We ran BEEF-vdW on a (100) thin film of ZrCoPt2 (~8 Å thick ({110} of the parent tetragonal lattice), outermost Co replaced by Ir) and found that its WF is 4.51 eV. We ran r2SCAN+D3(BJ) on a (10-10)-oriented ScNb2B6 surface in P6/mmm (slab thickness = 13.9 Å) and found that its WF is 4.91 eV. We ran HSE06 on a (110)-oriented Pd2B surface in Pnnm (slab thickness = 3.5 Å) and found that its WF is 4.50 eV. We ran HLE17 on a (110)-oriented SrNiAl2 surface in Cmcm (slab thickness = 7.7 Å) and found that its WF is 3.05 eV. When a (111) film of SrTl3 (about 8 Å thick, with Ba for the outermost Sr) is calculated with LDA+SOC, the WF is 3.04 eV. We ran vdW-DF-C09 on the (10-10) surface of LaScPt2Ge2 in P-3m1 (11.3 Å film) and found that its WF is 4.61 eV. We ran HSE06 on the (010) surface of Ca3Ga4Al2 in C2/m (6.6 Å film) and found that its WF is 3.64 eV. When a (100)-oriented AgCu2Al2 surface in P4/mbm (slab thickness = 10.7 Å) is calculated with HISS (remark: doubtful), the WF is 4.49 eV. We ran HSEsol on a (110)-oriented V3Mo surface in Cmcm (slab thickness = 14.6 Å) and found that its WF is 4.07 eV. When a (110)-oriented WAu surface in Pm-3m (slab thickness = 4.5 Å) is calculated with optB88-vdW, the WF is 5.02 eV. We ran HSE06 on a (100)-oriented SrMgAgSn2 surface in I-4m2 (slab thickness = 13.8 Å) and found that its WF is 3.58 eV. We ran LDA on a (110)-oriented Ag9Cu surface in P4/mmm (slab thickness = 8.1 Å) and found that its WF is 4.73 eV. When a (11-20)-oriented Ba2MgAu6Al surface in R-3m (slab thickness = 10.3 Å) is calculated with PBEsol, the WF is 4.04 eV. When a (001)-oriented TiCoP surface in Pnma (slab thickness = 6.8 Å) is calculated with PBEsol, the WF is 3.91 eV. When the (001) surface of Ti8Nb in I4/mmm (8.0 Å film) is calculated with vdW-DF2, the WF is 4.32 eV. When a (101) film of NbPd (about 9 Å thick ({111} on the underlying cubic axes), with Ta for the outermost Nb) is calculated with HSEsol, the WF is 4.87 eV.